At the PBEsol level, Mg2CoZnO4 [#99] (same cell size and shape as Mg2CdZnO4) shows a density of states within about 0.2 eV of the Fermi level of 0.605 states/eV per atom, a spin polarisation near the Fermi level of -98.58 % and a largest spin moment on one atom of 2.597 μB.
At the r2SCAN level, IrCuAl4 [#123] shows a density of states within about 0.2 eV of the Fermi level of 0.362 states/eV per atom.
At the PBE+D3 level, Ba3Sn2 [#96] shows a theoretical smallest direct gap of 0.590 eV.
At the PBEsol level, AlSbP2Br2 [#10] (pressurized to 3 GPa) shows a volume of 21.9 Å³/atom.
According to MACE-MPA-0 (machine-learned potential), TiSiC2 [#156] (ε_biax = +2% in the (0001) plane) has an energy relative to the unstrained cell of 10.29 meV/atom and a mean in-plane stress, positive in tension of 6.680 GPa.
At the PBE+D3(BJ) level, BeCl2 [P-3m1] (+1.6% uniaxial strain along [1-100]) shows a lattice constant a of 3.265 Å, a density of 2.530 g/cm³, a mean distance to the nearest neighbour of 2.235 Å, a shortest distance from Cl to its first shell of neighbours of 2.235 Å, a longest distance from Cl to its first shell of neighbours of 2.293 Å and a mean transverse strain of -0.412 %. Measurements on unstrained BeCl2 (phase not stated) find a density of 1.9 g/cm³ (298 K).
At the revPBE level, baddeleyite-type titanium dioxide (ε_biax = -1% in the (010) plane) shows an electron effective mass of 1.55 m_e. In the lab, unstrained TiO2 (anatase, I41/amd) shows an electron mass of 1 m_e (smallest effective mass, slightly oxygen-deficient).
At the PBEsol level, manganese telluride [#119] shows a bulk modulus of 41 GPa. As measured, MnTe (P63/mmc) has a bulk modulus of 54 GPa.
According to GW (G0W0 from PBE), RbO3Br [#160] (same cell size and shape as CsO3Br) has a theoretical smallest direct gap of 6.744 eV.
According to MACE-MPA-0 (machine-learned potential), Sc3AlN4 [Pmmm] (-0.75% biaxial strain in the (100) plane) has an energy relative to the unstrained cell of 1.879 meV/atom and a mean in-plane stress, positive in tension of -3.755 GPa.
At the PBEsol level, spinel tin nitride [#227] shows a volume of 13.2 Å³/atom.
According to SevenNet-l3i5 (machine-learned potential), LiAg2 [#10] has a bulk modulus of 57 GPa.
At the HSE06 level, Li2SbAsO6 [#146] shows a theoretical band gap of 5.16 eV.
At the PBE level, NbWMo2 [Pm] (-1.5% biaxial strain in the (001) plane) shows a density of states within about 0.2 eV of the Fermi level of 0.442 states/eV per atom, an energy relative to the unstrained cell of 8.953 meV/atom and a mean in-plane stress, positive in tension of -5.693 GPa.
At the SevenNet-0 (machine-learned potential) level, AuPb2Si2 [#41] (remark: without LO-TO splitting) shows a highest zone-center phonon of 389 cm-1.
At the LDA level, a sheet of W2S3Se (+2% biaxial strain in its plane) shows a hole mass (harmonic mean over directions) of 1.414 m_e.
According to PBE, MoCo3 [#221] (same cell size and shape as NbCo3) has a magnetic moment of 0.16 μB/atom.
At the PBE+D3(BJ) level, ordered In0.5Ga0.5S [#160] shows a formation energy of -0.62 eV/atom.
At the PBE level, lithium orthovanadate [#31] (uniaxial strain ∥ [010]: +0.8%) shows an energy relative to the unstrained cell of 0.133 meV/atom and a uniaxial stress, positive in tension of 0.697 GPa.
At the PBE0 level, rock-salt PbTe [Fm-3m] shows a theoretical smallest direct gap of 1.492 eV. Experiment gives it a smallest direct gap of 0.32 eV (rocksalt, 300 K).
According to r2SCAN+D3(BJ), 2H-niobium diselenide [#194] ((0001)-plane biaxial strain: +1%, cell clamped out of plane) has a density of states within about 0.2 eV of the Fermi level of 0.909 states/eV per atom, an energy relative to the unstrained cell of 2.582 meV/atom and a mean in-plane stress, positive in tension of 2.004 GPa.
At the PBE level, Ru4Co3Ni [#123] shows a formation energy of 0.33 eV/atom.
At the r2SCAN level, Pd [Fm-3m] shows a bulk modulus of 184 GPa. When it is measured, the bulk modulus is 193 GPa (compressibility).
At the LDA level, MoRu2Ir2Al4 [#156] (uniaxial strain ∥ [0001]: -1.5%) shows a density of states within about 0.2 eV of the Fermi level of 0.778 states/eV per atom, an energy relative to the unstrained cell of 0.990 meV/atom and a uniaxial stress, positive in tension of -1.070 GPa.